Computed values

silicon, complex formed by substitutional Au and substitutional Al, charge +1, spin 1/2, about Cs symmetry, nucleus: Si with 3 Si at 2.33 to 2.37 Å and 1 Au at 2.45 Å, 4.12 Å from the atom with the most spin, mean of 2 alike / HSE06 (remark: rough, as it's sensitive to the k-mesh; the isotropic part lacks core polarization) / Si-29 contact hyperfine constant: -13.1 MHz / ²⁹Si anisotropic hyperfine parameter b (with A∥ = a + 2b): -9.31 MHz
4H-silicon carbide, complex formed by a C-site vacancy and N on the C site, 4H polytype, charge 0, spin 1/2, on the hexagonal site of C and the quasi-cubic site of C, about Cs symmetry, nucleus: Si with 3 C at 1.88 to 1.92 Å and 1 Si at 2.63 Å, with the most spin, mean of 2 alike / DD-PBE0 on HSE06 geometries (remark: the isotropic part lacks core polarization) / Si-29 contact hyperfine constant: -208 MHz / ²⁹Si anisotropic hyperfine parameter b (with A∥ = a + 2b): -29.0 MHz
β-Si3N4 [P63/m], Mg on Si's site, charge 0, spin 1, about Cs symmetry, nucleus: Si with 4 N at 1.72 to 1.74 Å, 1.74 Å from the atom with the most spin / HSE06 (remark: the isotropic part lacks core polarization) / Si-29 contact hyperfine constant: 14.3 MHz / ²⁹Si anisotropic hyperfine parameter b (with A∥ = a + 2b): -0.17 MHz
alpha-quartz silicon dioxide, Fe on the Si site, charge 0, spin 2, about C2 symmetry, nucleus: Si with 4 O at 1.61 to 1.62 Å, 3.13 Å from the atom with the most spin, mean of 2 alike / HSE06 (remark: the isotropic part lacks core polarization) / Si-29 contact hyperfine constant: -6.23 MHz / ²⁹Si anisotropic hyperfine parameter b (with A∥ = a + 2b): -0.89 MHz